DFT results

At the PET-MAD-S 1.6 (machine-learned potential) level, monoclinic As1 Ga1 In3 N3 (space group Pm) (uniaxially strained by -3.6% along [100], zero transverse strain) shows a strain energy per atom of 15.99 meV/atom and a uniaxial stress (tension positive) of -8.566 GPa.
At the rigid-ion Morse (force field) level, rhombohedral ordered Sn₀.₅Si₀.₅O₂ (space group R3̄m) shows a volume of 23 Å^3/atom.